Simulation summary

Calculations on the (0001) surface of Ba2RhZn in P63/mmc with r2SCAN+rVV10 yield a WF of 2.54 eV.